| Formula | Symmetry | Case | Method | Result |
|---|---|---|---|---|
| KLaSn2O6 | I-42m | +2% biaxial strain in the (001) plane | DFT-r2SCAN | E_strained − E_unstrained 8.772 meV atom⁻¹; mean in-plane stress σ_∥ (positive = tensile) 5.427 GPa |
| Cd4S2SeTe | P3m1 | -2% uniaxial strain along [0001] | Stillinger-Weber (force field) | E_strained − E_unstrained 3.043 meV atom⁻¹; uniaxial tensile stress (negative in compression) -1.763 GPa |
| Pd3In7 | Im-3m | +2.4% uniaxial strain along [001] | DFT-PBEsol | E_strained − E_unstrained 4.130 meV atom⁻¹; uniaxial tensile stress (negative in compression) 2.709 GPa |
| PdNi3B2 | Fmm2 | +2% uniaxial strain along [100] | MACE-MPA-0 (machine-learned potential) | E_strained − E_unstrained 2.883 meV atom⁻¹; uniaxial tensile stress (negative in compression) 4.816 GPa |
| CoCuAl2 | I4/mmm | +1% uniaxial strain along [110] | PET-OMAD-S (machine-learned potential) | E_strained − E_unstrained 0.275 meV atom⁻¹; uniaxial tensile stress (negative in compression) 0.730 GPa |
| TiNi5Cu2 | I4/mmm | +0.8% biaxial strain in the (001) plane | DFT-PBEsol | E_strained − E_unstrained 0.593 meV atom⁻¹; mean in-plane stress σ_∥ (positive = tensile) 1.293 GPa |
| Sc3InO | Pm-3m | +0.5% uniaxial strain along [111] | SevenNet-0 (machine-learned potential) | E_strained − E_unstrained 0.105 meV atom⁻¹; uniaxial tensile stress (negative in compression) 0.374 GPa |
| In2B2Al3As7 | R3m | -3% biaxial strain in the (0001) plane, other dimensions held | DFT-PBEsol | E_strained − E_unstrained 21.54 meV atom⁻¹; mean in-plane stress σ_∥ (positive = tensile) -5.598 GPa |
| BaSrTi2O6 | P4mm | +0.8% biaxial strain in the (001) plane | PET-MAD-S 1.6 (machine-learned potential) | E_strained − E_unstrained 1.566 meV atom⁻¹; mean in-plane stress σ_∥ (positive = tensile) 2.490 GPa |
| ordered Fe3Sn0.5Si0.5 | P4/mmm | +1.2% uniaxial strain along [110] | MACE-MPA-0 (machine-learned potential) | E_strained − E_unstrained 0.517 meV atom⁻¹; uniaxial tensile stress (negative in compression) 1.091 GPa |
| BaOsGeO6 | P312 | +3.6% shear strain between [1-100] and [11-20] | DFT-PBEsol | E_strained − E_unstrained 2.875 meV atom⁻¹; shear stress component 1.796 GPa |
| Hg4SSe2Te | R3m | +1.5% biaxial strain in the (10-10) plane, other dimensions held | DFT-PBEsol | E_strained − E_unstrained 4.279 meV atom⁻¹; mean in-plane stress σ_∥ (positive = tensile) 1.553 GPa |